First-principles data

At the LAK on r2SCAN geometries level, an O atom (bonded to 3 In; 3.05 Å from the defect) at interstitial H (charge +1; as a hydroxyl; nearest metals Zn at 2.4 Å, Ga at 2.5 Å, Ga at 2.6 Å, In at 2.8 Å and In at 3.0 Å) in amorphous InGaZnO4 of low density (4.75 g/cm³) (remark: such values missed their lab check; a learned potential made the glass; includes a lasting rearrangement of the glass) shows a quadrupole coupling C_Q of ¹⁷O of 5.06 MHz.